DFT results

1. TiOF (R-3m): GGA-PBE magnetization M 0.33 μB/atom